DFT results

trigonal NbWCN (P3m1) | LDA | D(E) averaged from about 0.2 eV below to about 0.2 eV above EF 0.453 states/eV per atom